At the DFT (PBEsol) level, trigonal Ga2ScYO6 (P-3m1) ((10-10)-plane biaxial strain: -1.5%) shows an electron effective mass of 0.36 electron masses. At the r2SCAN+D3(BJ) level, trigonal ordered InSe0.75S0.25 (P3m1) shows a formation energy of -0.68 eV per atom. According to PET-OMat-S (machine-learned potential), Ru2RhNiAl4 (R-3m) (remark: without LO-TO splitting) has a highest zone-center phonon of 345 cm⁻¹. According to r2SCAN meta-GGA, GaAlSb2 (Pmc21) has a hole mass (harmonic mean over directions) of 0.157 m_e. According to DFT (PBE), orthorhombic ordered Mg0.8Cd0.2O (Immm) (remark: doubtful: the cell isn't fully relaxed) has a hole mass (harmonic mean over directions) of 1.844 m_e. According to PBE+D3(BJ), rhombohedral indium monoselenide has a lowest optical phonon at the zone centre (negative if imaginary) of 38.55 cm⁻¹. According to DFT (PBE), tetragonal Bi2MnCa (I-4m2) (uniaxially strained by +1.5% along [100]) has a magnetic moment of 0.00 μB per atom. At the rev-vdW-DF2 level, hexagonal TiAlGeN (P-6m2) shows a lattice constant a of 3.069 Å, a lattice constant c of 16.14 Å, a density of 4.074 g/cm³, a mean distance to the nearest neighbour of 2.372 Å, a shortest distance from Al to its first shell of neighbours of 2.788 Å and a longest distance from Al to its first shell of neighbours of 3.069 Å.